First-principles data

* substrate-free HfO2 film 6 cation layers thick, cut parallel to the (-111) plane of the monoclinic P21/c crystal, bare, doped with 1 Ta for Hf and 1 N for O per 44 Å² cell, dopants in the outermost cation layer: r2SCAN+rVV10 (remark: not checked against measurements) distance between the closest pair of Ta and N atoms 1.90 Å, average bond vector change in regions remote from the dopants 0.01 Å